Relaxed structures from a DFT study of these cases:
- a 2-atom Re cluster on Cu(111)
- a single Re adatom on Cu(111)
- a 3-atom Re cluster on Cu(111)
- a 4-atom Re cluster on Cu(111)
- a 5-atom Re cluster on Cu(111)
- a 6-atom Re cluster on Cu(111)

They can include metastable forms and reference structures, such as a clean host or a free molecule. Learned potentials proposed many of the starting structures, and made any amorphous part.

A slab (Cu64Re6, net moment 1.6 μB), relaxed in r2SCAN+rVV10 with the first 32 atoms held:
70
Lattice="10.0709 0 0 5.0354 8.7217 0 0 0 24.7" pbc="T T F"
Cu 1.259 0.727 2
Cu 3.777 0.727 2
Cu 6.294 0.727 2
Cu 8.812 0.727 2
Cu 2.518 2.907 2
Cu 5.035 2.907 2
Cu 7.553 2.907 2
Cu 10.071 2.907 2
Cu 3.777 5.088 2
Cu 6.294 5.088 2
Cu 8.812 5.088 2
Cu 11.33 5.088 2
Cu 5.035 7.268 2
Cu 7.553 7.268 2
Cu 10.071 7.268 2
Cu 12.589 7.268 2
Cu 2.518 1.454 4.056
Cu 5.035 1.454 4.056
Cu 7.553 1.454 4.056
Cu 10.071 1.454 4.056
Cu 3.777 3.634 4.056
Cu 6.294 3.634 4.056
Cu 8.812 3.634 4.056
Cu 11.33 3.634 4.056
Cu 5.035 5.814 4.056
Cu 7.553 5.814 4.056
Cu 10.071 5.814 4.056
Cu 12.589 5.814 4.056
Cu 6.294 7.995 4.056
Cu 8.812 7.995 4.056
Cu 11.33 7.995 4.056
Cu 13.848 7.995 4.056
Cu 2.518 4.329 6.017
Cu 2.518 0.003 6.148
Cu 5.034 0.012 6.097
Cu 7.554 0 6.09
Cu 10.073 0.012 6.097
Cu 3.786 2.181 6.125
Cu 6.302 2.195 6.11
Cu 8.805 2.195 6.11
Cu 11.321 2.181 6.125
Cu 5.079 4.344 6.063
Cu 10.027 4.344 6.063
Cu 7.553 4.382 6.144
Cu 3.781 6.549 6.065
Cu 6.301 6.539 6.109
Cu 8.806 6.539 6.109
Cu 11.326 6.549 6.064
Cu 3.798 5.001 7.946
Cu 11.309 5.001 7.945
Cu 6.314 0.795 8.142
Cu 8.795 0.796 8.141
Cu 12.589 7.228 8.109
Cu 5.069 7.302 8.121
Cu 10.038 7.301 8.119
Cu 1.237 0.732 8.214
Cu 3.801 0.732 8.215
Cu 2.518 2.838 8.191
Cu 5.047 2.911 8.233
Cu 10.061 2.912 8.233
Cu 7.554 2.957 8.18
Cu 7.554 7.267 8.198
Cu 6.287 5.113 8.266
Cu 8.82 5.113 8.266
Re 12.588 4.545 10.137
Re 4.45 5.879 10.187
Re 10.653 5.876 10.187
Re 11.377 8.1 10.249
Re 13.793 8.103 10.248
Re 12.589 6.611 11.811

A slab (Cu64Re6, net moment 1.1 μB), relaxed in r2SCAN+rVV10 with the first 32 atoms held:
70
Lattice="10.0709 0 0 5.0354 8.7217 0 0 0 24.7" pbc="T T F"
Cu 1.259 0.727 2
Cu 3.777 0.727 2
Cu 6.294 0.727 2
Cu 8.812 0.727 2
Cu 2.518 2.907 2
Cu 5.035 2.907 2
Cu 7.553 2.907 2
Cu 10.071 2.907 2
Cu 3.777 5.088 2
Cu 6.294 5.088 2
Cu 8.812 5.088 2
Cu 11.33 5.088 2
Cu 5.035 7.268 2
Cu 7.553 7.268 2
Cu 10.071 7.268 2
Cu 12.589 7.268 2
Cu 2.518 1.454 4.056
Cu 5.035 1.454 4.056
Cu 7.553 1.454 4.056
Cu 10.071 1.454 4.056
Cu 3.777 3.634 4.056
Cu 6.294 3.634 4.056
Cu 8.812 3.634 4.056
Cu 11.33 3.634 4.056
Cu 5.035 5.814 4.056
Cu 7.553 5.814 4.056
Cu 10.071 5.814 4.056
Cu 12.589 5.814 4.056
Cu 6.294 7.995 4.056
Cu 8.812 7.995 4.056
Cu 11.33 7.995 4.056
Cu 13.848 7.995 4.056
Cu 3.75 2.183 6.035
Cu 6.302 2.183 6.047
Cu 8.822 2.16 6.091
Cu 11.321 2.178 6.132
Cu 2.533 4.357 6.133
Cu 5.053 4.408 6.06
Cu 7.557 4.393 6.072
Cu 3.797 6.531 6.097
Cu 8.82 6.546 6.133
Cu 11.331 6.515 6.082
Cu 6.316 6.555 6.133
Cu 5.032 8.71 6.115
Cu 7.525 8.708 6.08
Cu 10.072 8.717 6.087
Cu 12.573 8.709 6.097
Cu 10.062 4.343 6.152
Cu 4.989 2.972 7.943
Cu 3.681 0.743 8.019
Cu 7.588 2.991 8.031
Cu 6.25 0.811 8.125
Cu 12.641 7.168 8.099
Cu 8.802 0.635 8.162
Cu 1.224 0.708 8.203
Cu 2.461 2.907 8.214
Cu 6.32 5.128 8.217
Cu 8.832 5.112 8.213
Cu 11.336 5.051 8.187
Cu 5.061 7.239 8.181
Cu 10.152 7.24 8.164
Cu 10.03 2.852 8.258
Cu 3.794 5.067 8.251
Cu 7.614 7.281 8.258
Re 7.876 1.752 10.233
Re 4.075 2.155 10.163
Re 6.144 3.322 10.16
Re 11.928 8.297 10.234
Re 9.559 8.583 10.235
Re 5.945 1.269 11.794

A slab (Cu64Re6, net moment 2.5 μB), relaxed in RPBE with the first 32 atoms held:
70
Lattice="10.3891 0 0 5.1946 8.9972 0 0 0 25.4805" pbc="T T F"
Cu 1.299 0.75 2.063
Cu 3.896 0.75 2.063
Cu 6.493 0.75 2.063
Cu 9.091 0.75 2.063
Cu 2.598 2.999 2.063
Cu 5.194 2.999 2.063
Cu 7.792 2.999 2.063
Cu 10.389 2.999 2.063
Cu 3.896 5.249 2.063
Cu 6.493 5.249 2.063
Cu 9.091 5.249 2.063
Cu 11.688 5.249 2.063
Cu 5.194 7.498 2.063
Cu 7.792 7.498 2.063
Cu 10.389 7.498 2.063
Cu 12.987 7.498 2.063
Cu 2.598 1.5 4.184
Cu 5.194 1.5 4.184
Cu 7.792 1.5 4.184
Cu 10.389 1.5 4.184
Cu 3.896 3.749 4.184
Cu 6.493 3.749 4.184
Cu 9.091 3.749 4.184
Cu 11.688 3.749 4.184
Cu 5.194 5.998 4.184
Cu 7.792 5.998 4.184
Cu 10.389 5.998 4.184
Cu 12.987 5.998 4.184
Cu 6.493 8.248 4.184
Cu 9.091 8.248 4.184
Cu 11.688 8.248 4.184
Cu 14.286 8.248 4.184
Cu 1.334 2.229 6.249
Cu 9.088 2.241 6.226
Cu 7.782 4.524 6.247
Cu 0.014 0.006 6.291
Cu 3.899 2.242 6.283
Cu 6.478 2.239 6.257
Cu 2.605 4.498 6.31
Cu 5.194 4.499 6.298
Cu 10.387 4.507 6.255
Cu 11.69 6.728 6.322
Cu 6.486 6.77 6.313
Cu 9.081 6.76 6.29
Cu 7.794 8.981 6.316
Cu 10.387 8.995 6.29
Cu 12.964 8.972 6.261
Cu 3.923 6.758 6.362
Cu 7.781 3.027 8.247
Cu 10.439 2.972 8.226
Cu 9.023 0.672 8.293
Cu 3.911 0.735 8.402
Cu 6.458 0.739 8.438
Cu 2.658 2.999 8.433
Cu 5.164 2.99 8.418
Cu 6.438 5.31 8.383
Cu 9.139 5.287 8.364
Cu 10.398 7.504 8.403
Cu 1.362 0.743 8.461
Cu 3.908 5.25 8.476
Cu 11.713 5.212 8.473
Cu 7.807 7.475 8.531
Cu 12.969 7.467 8.45
Cu 5.226 7.587 8.601
Re 7.877 1.702 10.427
Re 9.298 3.618 10.447
Re 6.405 3.755 10.54
Re 10.21 0.807 10.565
Re 11.511 2.7 10.551
Re 7.827 5.546 10.586

A slab (Cu64Re6, net moment 1.7 μB), relaxed in PBEsol with the first 32 atoms held:
70
Lattice="10.08 0 0 5.04 8.7295 0 0 0 24.7222" pbc="T T F"
Cu 1.26 0.728 2.002
Cu 3.78 0.728 2.002
Cu 6.3 0.728 2.002
Cu 8.82 0.728 2.002
Cu 2.52 2.91 2.002
Cu 5.04 2.91 2.002
Cu 7.56 2.91 2.002
Cu 10.08 2.91 2.002
Cu 3.78 5.093 2.002
Cu 6.3 5.093 2.002
Cu 8.82 5.093 2.002
Cu 11.34 5.093 2.002
Cu 5.04 7.275 2.002
Cu 7.56 7.275 2.002
Cu 10.08 7.275 2.002
Cu 12.6 7.275 2.002
Cu 2.52 1.455 4.06
Cu 5.04 1.455 4.06
Cu 7.56 1.455 4.06
Cu 10.08 1.455 4.06
Cu 3.78 3.637 4.06
Cu 6.3 3.637 4.06
Cu 8.82 3.637 4.06
Cu 11.34 3.637 4.06
Cu 5.04 5.819 4.06
Cu 7.56 5.819 4.06
Cu 10.08 5.819 4.06
Cu 12.6 5.819 4.06
Cu 6.3 8.002 4.06
Cu 8.82 8.002 4.06
Cu 11.34 8.002 4.06
Cu 13.861 8.002 4.06
Cu 8.811 2.174 6.044
Cu 0.013 0.001 6.109
Cu 1.293 2.166 6.067
Cu 3.782 2.17 6.093
Cu 6.286 2.17 6.078
Cu 2.526 4.37 6.132
Cu 5.032 4.363 6.113
Cu 7.552 4.393 6.062
Cu 10.082 4.375 6.077
Cu 6.292 6.573 6.122
Cu 8.813 6.561 6.108
Cu 7.565 8.716 6.127
Cu 10.076 8.724 6.11
Cu 12.577 8.699 6.083
Cu 11.343 6.526 6.151
Cu 3.806 6.555 6.189
Cu 8.757 0.659 8.046
Cu 7.544 2.95 8.017
Cu 10.114 2.873 7.986
Cu 8.871 5.135 8.118
Cu 6.247 5.156 8.11
Cu 1.323 0.723 8.195
Cu 3.793 0.71 8.169
Cu 6.262 0.709 8.189
Cu 2.585 2.909 8.17
Cu 5.008 2.885 8.155
Cu 12.588 7.242 8.226
Cu 10.091 7.277 8.172
Cu 11.36 5.044 8.256
Cu 3.796 5.087 8.254
Cu 7.572 7.266 8.266
Cu 5.072 7.352 8.37
Re 7.624 1.634 10.145
Re 11.208 2.586 10.236
Re 9.031 3.531 10.168
Re 6.167 3.666 10.229
Re 9.906 0.712 10.26
Re 7.564 5.447 10.269

A slab (Cu64Re6, net moment 1.4 μB), relaxed in RPBE with the first 32 atoms held:
70
Lattice="10.3891 0 0 5.1946 8.9972 0 0 0 25.4805" pbc="T T F"
Cu 1.299 0.75 2.063
Cu 3.896 0.75 2.063
Cu 6.493 0.75 2.063
Cu 9.091 0.75 2.063
Cu 2.598 2.999 2.063
Cu 5.194 2.999 2.063
Cu 7.792 2.999 2.063
Cu 10.389 2.999 2.063
Cu 3.896 5.249 2.063
Cu 6.493 5.249 2.063
Cu 9.091 5.249 2.063
Cu 11.688 5.249 2.063
Cu 5.194 7.498 2.063
Cu 7.792 7.498 2.063
Cu 10.389 7.498 2.063
Cu 12.987 7.498 2.063
Cu 2.598 1.5 4.184
Cu 5.194 1.5 4.184
Cu 7.792 1.5 4.184
Cu 10.389 1.5 4.184
Cu 3.896 3.749 4.184
Cu 6.493 3.749 4.184
Cu 9.091 3.749 4.184
Cu 11.688 3.749 4.184
Cu 5.194 5.998 4.184
Cu 7.792 5.998 4.184
Cu 10.389 5.998 4.184
Cu 12.987 5.998 4.184
Cu 6.493 8.248 4.184
Cu 9.091 8.248 4.184
Cu 11.688 8.248 4.184
Cu 14.286 8.248 4.184
Cu 2.597 4.468 6.198
Cu 5.242 4.482 6.247
Cu 10.343 4.482 6.247
Cu 3.901 6.755 6.25
Cu 2.597 0.003 6.331
Cu 5.194 0.011 6.285
Cu 7.792 0.001 6.278
Cu 10.389 0.012 6.284
Cu 3.902 2.253 6.312
Cu 6.5 2.261 6.298
Cu 9.083 2.261 6.298
Cu 11.681 2.253 6.312
Cu 7.792 4.525 6.338
Cu 6.498 6.745 6.297
Cu 9.087 6.745 6.299
Cu 11.683 6.754 6.25
Cu 3.919 5.148 8.183
Cu 11.666 5.147 8.185
Cu 12.988 7.458 8.344
Cu 6.505 0.818 8.409
Cu 9.076 0.817 8.41
Cu 7.792 3.051 8.418
Cu 5.233 7.535 8.373
Cu 7.793 7.493 8.438
Cu 10.353 7.536 8.376
Cu 1.275 0.755 8.456
Cu 3.919 0.755 8.455
Cu 2.597 2.93 8.463
Cu 5.208 3.001 8.476
Cu 10.375 3 8.476
Cu 6.473 5.279 8.547
Cu 9.113 5.28 8.549
Re 12.99 4.744 10.433
Re 4.544 6.082 10.463
Re 11.05 6.086 10.466
Re 11.786 8.304 10.536
Re 14.199 8.302 10.535
Re 12.993 6.76 12.143

A slab (Cu64Re6, net moment 1 μB), relaxed in PBEsol with the first 32 atoms held:
70
Lattice="10.08 0 0 5.04 8.7295 0 0 0 24.7222" pbc="T T F"
Cu 1.26 0.728 2.002
Cu 3.78 0.728 2.002
Cu 6.3 0.728 2.002
Cu 8.82 0.728 2.002
Cu 2.52 2.91 2.002
Cu 5.04 2.91 2.002
Cu 7.56 2.91 2.002
Cu 10.08 2.91 2.002
Cu 3.78 5.093 2.002
Cu 6.3 5.093 2.002
Cu 8.82 5.093 2.002
Cu 11.34 5.093 2.002
Cu 5.04 7.275 2.002
Cu 7.56 7.275 2.002
Cu 10.08 7.275 2.002
Cu 12.6 7.275 2.002
Cu 2.52 1.455 4.06
Cu 5.04 1.455 4.06
Cu 7.56 1.455 4.06
Cu 10.08 1.455 4.06
Cu 3.78 3.637 4.06
Cu 6.3 3.637 4.06
Cu 8.82 3.637 4.06
Cu 11.34 3.637 4.06
Cu 5.04 5.819 4.06
Cu 7.56 5.819 4.06
Cu 10.08 5.819 4.06
Cu 12.6 5.819 4.06
Cu 6.3 8.002 4.06
Cu 8.82 8.002 4.06
Cu 11.34 8.002 4.06
Cu 13.861 8.002 4.06
Cu 2.52 4.328 6.014
Cu 5.038 0.015 6.102
Cu 7.56 0.005 6.098
Cu 10.082 0.015 6.102
Cu 3.789 2.182 6.132
Cu 6.307 2.197 6.12
Cu 8.813 2.197 6.12
Cu 11.331 2.183 6.132
Cu 5.086 4.348 6.069
Cu 10.034 4.348 6.069
Cu 6.307 6.543 6.114
Cu 8.813 6.543 6.114
Cu 3.785 6.557 6.065
Cu 11.335 6.557 6.065
Cu 2.52 0.002 6.154
Cu 7.56 4.386 6.152
Cu 3.793 5.003 7.939
Cu 11.327 5.003 7.939
Cu 12.6 7.238 8.106
Cu 5.077 7.308 8.12
Cu 10.043 7.308 8.119
Cu 1.236 0.73 8.222
Cu 3.804 0.73 8.223
Cu 6.314 0.798 8.161
Cu 8.807 0.798 8.161
Cu 2.52 2.832 8.204
Cu 5.047 2.918 8.25
Cu 10.073 2.919 8.25
Cu 7.56 2.958 8.185
Cu 7.56 7.268 8.204
Cu 6.288 5.115 8.29
Cu 8.832 5.114 8.289
Re 12.599 4.544 10.136
Re 4.447 5.867 10.164
Re 10.671 5.866 10.163
Re 11.399 8.066 10.235
Re 13.797 8.066 10.236
Re 12.598 6.551 11.809
